Calculated properties

1. P vacancy near the HfO2/In-terminated InP(001) interface, 4.9 Å into the InP from interface 2, the lower cation-terminated (001) face of InP against HfO2, at a site bonded to 4 In, Fermi level at the VBM of InP, against black P: HSE06 (remark: one site in one model; not checked against measurements) E_f (q = +1) 1.92 eV, E_f (q = 0) 2.98 eV, E_f (q = -1) 3.70 eV, E_f (q = -2) 5.36 eV
2. CsCl-type NiAl Σ3 (111)[1-10] symmetric tilt boundary with W replacing Ni, 3.52 solutes per nm² of boundary: PBEsol + Landauer transport (remark: the same calculation in r2SCAN missed its lab check on pure metals' clean boundaries; may not be converged) excess specific resistance relative to the clean boundary 0.506 fΩ m², resistance-area product 1.18 fΩ m², mean probability of electron backscattering at the interface 56.2 %, Landauer conductance per unit area 0.4747 ×10¹⁵ S/m²